DFT results

Fe4In3C2 (P4/mmm)
functional: DFT (PBE)
calculated lowest unoccupied minus highest occupied band energy on the Brillouin-zone sampling grid (can exceed the band gap, 0 if smaller than 0.1 eV): 0.00 eV

CoW (P-6m2, hexagonal), in the unit cell of WRu
functional: DFT (PBEsol)
lowest ω_opt(Γ) (< 0 if imaginary): 122.1 cm-1

MoSiC2 (P3m1, trigonal)
functional: DFT (PBEsol)
remark: without LO-TO splitting
highest Γ-point phonon frequency: 804 cm-1

Pt2AuCuAl12 (P3m1), at 20 GPa
functional: rSCAN
calculated bandgap energy: 0.00 eV

SnZrPb2O6 (R3m, rhombohedral)
functional: r2SCAN meta-GGA
calculated bandgap energy: 3.42 eV

CrCdGeO5 (C2/c, monoclinic)
functional: PBE+U
maximum site-projected spin moment: 2.230 μ_B

MgCdZn2O4 (P3m1), -0.75% biaxial strain in the (0001) plane
functional: DFT (PBEsol)
calculated minimum direct band gap: 0.369 eV

LaCeTe6, two-dimensional crystal
functional: HSE06 hybrid DFT
total magnetic moment per atom: 0.12 Bohr magnetons per atom